First-principles data

Within DFT (PBEsol), a neutral Co vacancy in SrCo2Ga2 in I4/mmm (25-atom cell, from the pure elements) is found to have a defect formation energy of 0.37 eV.
A neutral In monovacancy (V_In) in monoclinic In2Ga3PAs4 in Cm (30-atom cell, μi = μi(pure element)) was studied in r2SCAN+D3(BJ)-ATM, where its defect formation energy equals 3.84 eV.
Within r2SCAN+rVV10, a neutral S monovacancy (V_S) (site 1 of 2) in trigonal TiMo3S2Se6 in P3m1 (48-atom cell, μi = μi(pure element)) is found to have a defect formation energy of 3.71 eV.
Within optB86b-vdW, a neutral Te monovacancy (V_Te) (site 3 of 3) in triclinic In5Ga3Te3Se5 in P1 (32-atom cell, μi = μi(pure element)) (remark: doubtful: it includes the strain energy of another functional's geometry) is found to have a defect formation energy of 1.67 eV.
A neutral Cu antisite on the Pd site (Cu_Pd) in rhombohedral LaPdCuZn in R3m (32-atom cell, μi = μi(pure element)) was studied in N12 (remark: doubtful: it includes the strain energy of another functional's geometry), where its defect formation energy equals 1.06 eV.
A neutral Sn antisite on the Ge site (Sn_Ge) in tetragonal La2SnGe2 in P4/mbm (30-atom cell, μi = μi(pure element)) was studied in DFT (PBEsol), where its defect formation energy equals 0.38 eV.
Within DFT (PBEsol), a neutral Fe antisite on the Al site (Fe_Al) (14-fold site) in tetragonal Fe5Al4Si in P4/mmm (40-atom cell, μi = μi(pure element)) (remark: doubtful) is found to have a defect formation energy of 0.66 eV.
Within DFT (PBEsol), a neutral As antisite on the Sn site (As_Sn) (8-fold site) in trigonal Sn3As2Se6 in P-3 (33-atom cell, μi = μi(pure element)) is found to have a defect formation energy of 1.53 eV.
Within DFT (PBEsol), a neutral W monovacancy (V_W) in tetragonal Ta2W2Ru in I4/mmm (25-atom cell, μi = μi(pure element)) is found to have a defect formation energy of 3.27 eV.
Within r2SCAN meta-GGA, a neutral Ca vacancy in Ca2RhAl3 in P63/mmc (36-atom cell, from the pure elements) is found to have a defect formation energy of 2.26 eV.
Within revTPSS, a neutral Se vacancy in Zn4S2SeTe in Pmm2 (32-atom cell, from the pure elements) (remark: doubtful: it includes the strain energy of another functional's geometry) is found to have a defect formation energy of 3.19 eV.
Within PET-OMat-S (machine-learned potential), a neutral Cu interstitial in Ge5Si9C2 in Pmm2 (32-atom cell, from the pure elements) is found to have a defect formation energy of 1.56 eV.
A neutral Si antisite on the Sn site (Si_Sn) (site 1 of 2) in triclinic Sn2Si5Ge7 in P1 (28-atom cell, μi = μi(pure element)) was studied in r2SCAN meta-GGA, where its defect formation energy equals -0.12 eV.
A neutral In antisite on the Y site (In_Y) (next to 2 In, 3 Te and 10 Y) in hexagonal Y10In3Te3 in P-62m (32-atom cell, μi = μi(pure element)) was studied in r2SCAN+SOC (remark: doubtful: it includes the strain energy of another functional's geometry), where its defect formation energy equals 1.16 eV.
A neutral Ti monovacancy (V_Ti) (next to 8 Ti) in tetragonal Ti5Nb2Au in I4/mmm (32-atom cell, μi = μi(pure element)) was studied in DFT (PBEsol), where its defect formation energy equals 1.37 eV.
Within DFT (PBEsol), a neutral N monovacancy (v_N) (next to 3 Nb and 3 V) in trigonal Nb3V2C2N3 in P3m1 (40-atom cell, μi = μi(pure element)) is found to have a defect formation energy of 3.51 eV.
Within r2SCAN meta-GGA, a neutral Ti vacancy (site 2 of 2) in HfZr2Ti3N6 in P2/m (24-atom cell, from the pure elements) is found to have a defect formation energy of 2.15 eV.
A neutral Au monovacancy (V_Au) (site 2 of 2) in orthorhombic Au2Ag in Pnma (24-atom cell, Au-rich growth conditions) was studied in r2SCAN meta-GGA, where its defect formation energy equals 0.69 eV.
A neutral O interstitial (O_i) in tetragonal Y5Ag2In in I4/mcm (32-atom cell, μi = μi(pure element)) was studied in DFT-LDA (remark: doubtful: it includes the strain energy of another functional's geometry), where its defect formation energy equals -6.90 eV.
A neutral Pt monovacancy (V_Pt) (5-fold site) in triclinic Sr3Pt4Ga7 in P-1 (28-atom cell, μi = μi(pure element)) was studied in MS1 (remark: doubtful: it includes the strain energy of another functional's geometry), where its defect formation energy equals 2.21 eV.
Within HSE06 hybrid DFT, a neutral Sn interstitial in AgCuIn2Sn2S8 in Imm2 (28-atom cell, from the pure elements) (remark: doubtful: it includes the strain energy of another functional's geometry) is found to have a defect formation energy of 1.93 eV.
Within DFT-LDA, a neutral Ga-on-P antisite in Ga5PSb4 in I-4 (40-atom cell, from the pure elements) (remark: doubtful: it includes the strain energy of another functional's geometry) is found to have a defect formation energy of 1.31 eV.
Within DFT-LDA, a neutral Mn antisite on the Te site (Mn_Te) (6-fold site) in orthorhombic BaCaMnTe3 in Cmcm (36-atom cell, μi = μi(pure element)) (remark: not the ground state; doubtful: it includes the strain energy of another functional's geometry) is found to have a defect formation energy of 7.04 eV.
Within DFT (PBEsol), a neutral Ga monovacancy (V_Ga) (9-fold site) in tetragonal Mg4LaGa3 in P4/mmm (32-atom cell, μi = μi(pure element)) is found to have a defect formation energy of 1.74 eV.